Computed values

- Ta6 cluster adsorbed on monolayer MoS2, lowest-energy geometry found, no chemical reaction with the support: r²SCAN+rVV10 (remark: this method missed its lab check; a much lower form may have been missed; rests on an intact structure that is metastable against reacting with the surface) energy cost of dividing into two surface-bound clusters with 4 and 2 atoms 5.24 eV
- Pt_6 on clean distorted-cubic TaN(100), lowest-energy geometry found, no chemical reaction with the support: r²SCAN+rVV10 (remark: this method missed its lab check; rests on an intact structure that is metastable against reacting with the surface; the slab's magnetism may be an artefact; a soft, vacancy-free slab, unlike the real crystal) energy cost of dividing into two surface-bound clusters with 4 and 2 atoms 2.01 eV
- supported Mo_6 cluster on bare GaN(10-10), lowest-energy geometry found, no chemical reaction with the support: r²SCAN+rVV10 (remark: this method missed its lab check; a larger cell may hold a lower, longer shape; rests on an intact structure that is metastable against reacting with the surface; the flat form isn't level) energy cost of dividing into two surface-bound clusters with 4 and 2 atoms 2.14 eV, energy cost of dividing into two surface-bound clusters with 3 and 3 atoms 2.91 eV
- Rh6 cluster adsorbed on monolayer MoSe2, lowest-energy geometry found, no chemical reaction with the support: PBEsol (remark: the same calculation in r2SCAN+rVV10 missed its lab check; rests on an intact structure that is metastable against reacting with the surface) energy cost of dividing into two surface-bound clusters with 4 and 2 atoms 2.38 eV, energy cost of dividing into two surface-bound clusters with 3 and 3 atoms 2.87 eV
- 6-atom Ru cluster on the Ru(0001) surface, lowest-energy geometry found, no chemical reaction with the support: r²SCAN+rVV10 (remark: this method missed its lab check; a larger cell may hold a lower, longer shape) energy cost of dividing into two surface-bound clusters with 4 and 2 atoms 1.73 eV
- a 6-atom Ir cluster on monolayer WSe2, lowest form found, unreacted with the surface: PBEsol (remark: the same calculation in r2SCAN+rVV10 missed its lab check; rests on an intact structure that is metastable against reacting with the surface) energy cost of dividing into two surface-bound clusters with 4 and 2 atoms 5.20 eV